Calculated properties

| formula | space group | system | method | mean outward relaxation of the nearest neighbours around the defect [angstrom] | largest displacement magnitude among host-lattice atoms [angstrom] |
|---|---|---|---|---|---|
| GaAlP2 | P-4m2 | neutral P-site vacancy, 32-atom simulation cell | DFT-PBEsol | -0.221 | 0.240 |
| Si2COS | Cc | neutral O-site vacancy, 30-atom simulation cell | DFT-PBEsol | -0.235 | 0.292 |
| TaNbP4 | Cm | neutral P-on-Ta antisite defect, 36-atom simulation cell | DFT-PBEsol | 0.045 | 0.161 |
| TiSeS | P-3m1 | neutral Se vacancy, 24-atom cell | PBE+D3(BJ) | 0.089 | 0.090 |
| phenacite-type Ge3N4 | - | neutral N-site vacancy (site 1 of 2), 28-atom simulation cell | DFT-PBEsol | -0.095 | 0.118 |
| YLuB4C4 | P4/m | neutral Y-on-Lu antisite defect, 40-atom simulation cell | DFT-r2SCAN | 0.015 | 0.020 |
| WMoN2 | P6_3/mmc | neutral Mo-on-W antisite defect, 32-atom simulation cell | DFT-PBEsol | 0.006 | 0.009 |
| Hf3ZrCN3 | I4mm | neutral C-site vacancy, 32-atom simulation cell | DFT-PBE | 0.049 | 0.055 |
| WMoSe2Te2 | P3m1 | neutral W-site vacancy, 24-atom simulation cell | rev-vdW-DF2 | 0.001 | 0.365 |
| Sc3In2AlN6 | P3m1 | neutral In vacancy (site 2 of 2), 36-atom cell | DFT-PBE | 0.212 | 0.257 |
| In2PAs | R3m | neutral As-on-In antisite defect (next to 4 As), 32-atom simulation cell | DFT-PBEsol | -0.020 | 0.025 |
| GaBP2 | R3m | neutral Ga-site vacancy, 28-atom simulation cell | DFT-PBEsol | -0.326 | 0.449 |
| L11 PtCu | - | neutral Cu-on-Pt antisite defect, 32-atom simulation cell | DFT-PBEsol | -0.026 | 0.032 |
| wurtzite GaN | P6_3mc | neutral Ga-site vacancy, 36-atom simulation cell | DFT-PBE | 0.199 | 0.227 |
| Hg2ZnS2Se | P3m1 | neutral Hg-on-Zn antisite defect, 24-atom simulation cell | DFT-PBE | 0.163 | 0.213 |
| GeSi3O8 | Cmmm | neutral O-site vacancy (site 1 of 3), 24-atom simulation cell | DFT-PBEsol | -0.173 | 0.669 |
| Ga4PAs2Sb | Pm | neutral Ga-site vacancy (next to 3 As and 1 Sb), -2.4% biaxial strain in the (001) plane of the ordered structure, 32-atom supercell | DFT-PBE | -0.376 | 0.550 |
| TaNbCN | P3m1 | neutral C-on-N antisite defect, 36-atom simulation cell | DFT-PBEsol | 0.022 | 0.908 |
| In6N2As3Sb | P3m1 | neutral As-site vacancy (site 3 of 3), 36-atom simulation cell | DFT (LDA) | -0.450 | 0.661 |
| HfTi2N3 | P-3m1 | neutral Hf-site vacancy, 48-atom simulation cell | DFT-PBEsol | 0.057 | 0.086 |
| InGa2Al3N6 | P3m1 | neutral Al-site vacancy (site 3 of 3), 36-atom simulation cell | DFT-PBEsol | 0.299 | 0.323 |
| BaSrTi2O6 | Cm | neutral O-site vacancy (site 2 of 4), 30-atom simulation cell | DFT-PBEsol | 0.171 | 0.246 |
| tetragonal ZrAl3 | - | neutral Zr-site vacancy, 40-atom simulation cell | DFT-r2SCAN | -0.062 | 0.138 |
| LaBi2FeO6 | R3 | neutral Bi-site vacancy (site 1 of 2), 30-atom simulation cell | DFT-PBEsol | 0.321 | 0.521 |
| NiSe2 | Pa-3 | neutral Ni-on-Se antisite defect, 24-atom simulation cell | DFT-PBEsol | -0.002 | 0.265 |
| GeSb2SeTe3 | R3m | neutral Sb-site vacancy (next to 6 Te), -1.5% biaxial strain in the (0001) plane of the ordered structure, 28-atom supercell | rVV10 | -0.085 | 0.463 |
| LiCuIn2Se4 | I-4 | neutral Cu-site vacancy, 32-atom simulation cell | DFT-PBEsol | -0.134 | 0.152 |
| As2Se3 | C2/m | neutral Se-site vacancy (site 1 of 3), 30-atom simulation cell | r2SCAN+D3(BJ) | -0.160 | 0.630 |
| Cs2NaCl3 | P-3m1 | neutral Cl-site vacancy (3-fold site), 24-atom simulation cell | DFT-PBEsol | 0.115 | 0.117 |
| Cd5SSe4 | Imm2 | neutral Cd-site vacancy (next to 4 Se), 30-atom simulation cell | DFT-r2SCAN | -0.197 | 0.233 |
| Ru3Ga4 | P-1 | neutral Ru vacancy (10-fold site), 35-atom cell | DFT-PBEsol | -0.121 | 0.782 |
| CdZn3O4 | Cm | neutral O-site vacancy (site 5 of 8), 32-atom simulation cell | DFT-PBE | -0.145 | 0.276 |